Calculated properties

HSE06-D3(BJ)//r2SCAN+rVV10 with a CCSD(T) cluster correction run on 4H-SiC(0001), with one H on each top Si atom, etch step (*C)3Si• + SF4(g) → (*C)3SiF + SF3(g) (the dangling bond taking F from SF4), 0.98 nm² cell (remark: not checked against measurements; a structure isn't fully relaxed; on the hexagonally stacked one of this polytype's two terraces) finished: energy of reaction for infinitely separated reactants and products = -2.63 eV, energy required to desorb the volatile reaction product = 0.25 eV
r2SCAN+rVV10 run on amorphous SiO₂ with a surface OH density of 4.1 nm⁻², surface O atom (bonded to Si, and to Ru of the adsorbate; 0.5 Å below the adsorbate-free surface's top heavy atom; one of 2 alike) beside the adsorbed product of the step O-H* + O-Ru(C5H5)* → (O)2Ru* + CpH (earlier: RuCp2 binds at O-H and loses Cp as CpH), coverage 0.69 per nm² (remark: one small patch, and a learned potential made the glass; the surface is metastable, as it has a lower form; the product may have lower forms) finished: bonded O–Si distance = 1.62 angstrom, r(O_surf–Ru_ads) = 1.91 angstrom
DFT (r2SCAN) run on amorphous Ga-Zn oxide (Ga:Zn = 1:2), Zn atom (bonded to 3 O; to 4 O without the defect; 1.63 Å from the defect) at an O vacancy with one H 3.9 Å away (charge -1; as H on metal; the missing O was bonded to 4 Zn; the metals nearest to the vacant site are Zn at 1.6 Å, Zn at 1.8 Å, Zn at 1.9 Å, Zn at 2.1 Å and Zn at 2.9 Å) (remark: not checked against measurements; a learned potential made the glass; it may ionize in a larger cell; metals trap two of the electrons, and in HSE06 such forms are almost never as stable as charge +1; without the cell's charged background, about 0.2 eV higher per unit of positive charge; with the core hole its sign may differ) finished: initial-state Zn 1s core-level binding energy shift relative to the Zn average in the defect-free film = 0.32 eV, defect-induced initial-state shift in the Zn 1s binding energy of the same atom = 0.46 eV
B2GP-PLYP-D3(BJ)//ωB97X-D3(BJ) run on the gas-phase dissociative ionization e⁻ + MoO2H(iPr-amd) → Mo(O)H(iPr-amd) + O⁺ + 2 e⁻, iPr-amd: N,N'-diisopropylacetamidinato (remark: not checked against measurements; a ground state's spin is unsure) finished: Eth (thermochemical, 0 K) = 20.31 eV
DFT-PBEsol run on a 6-atom Bi cluster on bare β-Mo2N(001), lowest flat-lying form finished: minimum intra-cluster Bi-Bi bond length = 2.98 angstrom, d_min(Mo_surf) = 2.91 angstrom, overall charge state of the cluster from Bader charge analysis = -0.70 e, ms of the cluster (Hirshfeld, net) = 0.0 Bohr magnetons, adhesion energy relative to the free cluster frozen in its supported geometry (positive = bound) = 17.83 eV
HISS run on an O vacancy with added F near the interface of amorphous Hf0.5Zr0.5O2 on amorphous SiO2, 0.3 Å into the amorphous Hf0.5Zr0.5O2 from interface 1 (remark: one site in one model; shallow levels aren't counted; includes a wider rearrangement of the stack; its depth differs with its charge) finished: equilibrium charge state for EF = E_VBM of a-Hf₀.₅Zr₀.₅O₂ = 1 e, q at EF = E_CBM of amorphous Hf₀.₅Zr₀.₅O₂ = -1 e
HSE06-D3(BJ) on r2SCAN+rVV10 geometries run on bilayer of GaSe-type GaInS2 (S-In-Ga-S from the bottom) on SnSe2 midway between AbC AccA and AbC BaaB stacking, sites lettered from the bottom, anions in capitals, strained to a common lattice (remark: not checked against measurements; sensitive to the layer spacing, which this method didn't relax) finished: energy relative to AbC AccA stacking = 23.90 meV per unit cell
ωB97M-V//ωB97X-D3(BJ) run on protonolysis reaction MoO(NH₂)₂Cl₂(g) + NH₃(g) → MoO(NH₂)₃Cl(g) + HCl(g) (remark: this method missed its lab check on activation energies; a lower saddle may exist) finished: ΔHTS (298 K, singlet, step 1 of 2, vs. separated reactants) = 40.5 kJ mol⁻¹
r2SCAN+rVV10 run on a-C:H network whose H atomic fraction is 36% (represented by C₉₆H₅₄), reaction C-C + HBr → C-Br + H-C of one molecule with one C-C bond, at one 1.58 Å bond picked as typical, with the attacked C bonded to 2 H and 2 C, and the leaving C to 1 H and 3 C at angles of 101°, 106° and 113° to the bond (remark: this method missed its lab check on reaction energies; the glass is a bond-switching model) finished: ΔE_rxn (vs. free molecule + empty glass, negative = favourable) = -0.10 eV
hybrid DFT (HSE06) run on baddeleyite (zirconia), (Sc_Zr–F_O) defect complex, charge +1, spin 1/2, on the O site with 3 Zr at a mean 2.09 Å, about C1 symmetry, nucleus: O with 1 Sc at 2.16 Å and 2 Zr at 2.19 to 2.26 Å, with the most spin finished: p-projected spin magnetization within the atom's PAW sphere = 0.668 electrons
rev-vdW-DF2 run on Rh(Me-amd)(CO)2 adsorbed on Rh(111) precovered with 10.2 H per nm², 1.57 nm² cell, Me-amd: N,N'-dimethylacetamidinate (remark: a ligand is bound by another atom than usual) finished: C-C bond length of the adsorbed species = 1.49 angstrom, internal Rh-O bond length of the adsorbate = 2.13 angstrom, longest intra-adsorbate C-O bond length = 1.24 angstrom
r2SCAN on HSE06 geometries run on AlN (aluminum nitride), Ta_Al, charge 0, spin 1, about C3v symmetry, nucleus: Al with 4 N at 1.86 to 1.90 Å, 3.19 Å from the atom with the most spin, mean of 6 alike (remark: the isotropic part lacks core polarization) finished: a_iso(²⁷Al) = 11.5 MHz, b(²⁷Al) = (A∥ − A_iso)/2 = 0.81 MHz
LAK on r2SCAN geometries run on amorphous In-Ga-Zn oxide (In:Ga:Zn = 1:1:2), O atom (bonded to 4 Zn; 3.08 Å from the defect) at interstitial H (charge +1; as a hydroxyl; nearest metals Zn at 2.4 Å, In at 2.6 Å, In at 2.7 Å, Zn at 2.9 Å and Zn at 3.0 Å) (remark: such values missed their lab check; a learned potential made the glass) finished: ¹⁷O quadrupole coupling C_Q (eQV_zz/h) = 2.39 MHz
rev-vdW-DF2 run on a single Ti adatom on monolayer WSe2 under 3% of biaxial tension (remark: the same calculation in r2SCAN+rVV10 missed its lab check on barriers; a closer site of lower spin may have been missed) finished: adatom migration barrier for hopping in the most favourable direction = 0.517 eV
r2SCAN+rVV10 run on a shorted capacitor of tetragonal (P4mm) PbTiO3 (001) between Ru(0001) electrodes, 11 cation planes thick, ending in TiO2, hcp Ru strained to fit the film, abrupt single-domain model (remark: the same calculation in HSE06 missed its lab check; a band edge is near the Fermi level in r2SCAN+rVV10, so carriers may spill into the film; electrons in the film probably pin an interface's barrier) finished: electron barrier Φe at the interface with negative bound polarization charge = 0.25 eV, conduction-band offset from the electrode Fermi level (P toward the interface) = 0.07 eV, hole barrier Φh at the interface with negative bound polarization charge = 1.78 eV, hole Schottky barrier height with polarization pointing toward the interface = 1.97 eV
DD-PBE0 on HSE06 geometries run on GaN (gallium nitride), (Cd_Ga–Ca_Ga) defect complex, charge +1, spin 3/2, about C1 symmetry, nucleus: N with 3 Ga at 1.96 to 1.98 Å and 1 Ca at 2.26 Å, with the most spin (remark: a state with opposed spins is lower; the ground state is unsure) finished: ¹⁴N Fermi contact hyperfine constant = 8.16 MHz, axial part b of the ¹⁴N hyperfine interaction (A∥ = a_iso + 2b) = 11.2 MHz, ¹⁴N nuclear quadrupole coupling constant = 3.50 MHz, net spin within the atom's Voronoi cell = 0.705 electrons
DFT (r2SCAN) run on InP (indium phosphide), Cr_In, in its lowest form at each charge finished: diagonal component of the isotropic elastic dipole tensor, P11 = P22 = P33 (charge state +1, EF at VBM, positive for lattice expansion) = -5.6 eV
HSE06 on r2SCAN geometries run on GaSb (gallium antimonide) in F4̄3m, O substituting for Sb at the Sb core of a 90° Shockley partial, Burgers vector 1/6⟨112⟩, line along ⟨110⟩, glide plane (111), core structure: glide set, with the double-period reconstruction, one defect per 17.3 Å of line (remark: the same calculation in r2SCAN missed its lab check in Si; includes the potential of a charged line, which depends on the cell; an electronic state is unsure) finished: binding energy to the dislocation (positive = attractive) at a Fermi level 0.1 eV above the VBM = 1.37 eV, binding energy to the dislocation (positive = attractive) at a Fermi level 0.58 eV above the VBM = 1.99 eV
DLPNO-CCSD(T)/CBS//B3LYP-D4 plus ωB97M-V/SMD solvation run on OH⁻ etching of the Si–Sb bond of SiF₃–SbH₂ in water, a cluster representation of antimony-doped silicon, 3 further explicit waters, etchant at 1 mol/L, associative path (remark: this method missed its lab check; the change with temperature is unreliable) finished: log10 of the per-bond transition state theory rate in s⁻¹ at 80 °C in 1 M etchant = 5.8
optB88-vdW//rev-vdW-DF2 run on the reaction cyclo[C(CH2O)CHCHCHCH]* → cyclo[C(CHO)CHCHCHCH]* + H* on Ir(100) (remark: the same calculation in rev-vdW-DF2 missed its lab check) finished: ETS − EIS, with the adsorbed reactant as initial state = 0.74 eV
DFT-PBEsol run on Ge solute at the Σ13 (510)/[001] symmetrical tilt grain boundary of bcc Mo, one solute atom per 0.76 nm² (remark: only its sign in r2SCAN was checked against measurements) finished: Rice-Wang strengthening energy per solute atom (positive = strengthening, negative = embrittling), solute left at its as-cleaved site = -1.19 eV
r2SCAN ΔSCF on HSE06 geometries run on amorphous SiO2 on amorphous InGaZnO4, O atom (bonded to 2 Ga at 1.81 to 1.85 Å and 2 Zn at 2.18 to 2.27 Å; 3.3 Å from the defect's centre; 3.5 Å into the amorphous InGaZnO4 from the interface) at an O vacancy with added Cl (charge +1; 2.5 Å into the amorphous InGaZnO4 from the interface) in a stack (remark: atoms' shifts narrowly missed their lab check; one small model of the interface; includes a wider rearrangement of the stack) finished: oxygen 1s binding energy minus its average over the interior of the amorphous InGaZnO₄ lacking the defect = 0.60 eV
DFT (r2SCAN) run on (100)-oriented Si₀.₅Ge₀.₅ (2×1 reconstruction, starting termination of one H per dimer atom, subsequent HCl uptake of 0.8 nm⁻²), recoil ejection of SiCl from the surface, kick along the outward normal to the group SiCl as a whole, which has 1 Si-Si and 2 Si-Ge bonds to the surface and whose Si lies 1.93 Å below the highest atom, 1.22 nm² cell at 0 K (remark: not checked against measurements) finished: neutral SiCl removal energy at frozen geometry = 6.04 eV
r2SCAN on HSE06 geometries run on Si2N2O in Cmc21, C on N's site next to P on Si's site, charge -1, spin 1/2, about C1 symmetry, nucleus: O with 1 Si at 1.63 Å and 1 P at 1.74 Å, 1.74 Å from the atom with the most spin (remark: this charge is never the stable one; in a test radical the isotropic part was over 25% off the all-electron value) finished: isotropic hyperfine interaction with the oxygen-17 nucleus = -130 MHz, electron–nuclear dipolar coupling constant T for ¹⁷O (A∥ = A_iso + 2T) = -25.3 MHz